{"formula": "Zr2CoNi", "sg": "P21/m, #11", "xc": "HSE12", "calculated E_gap [eV]": 0.00}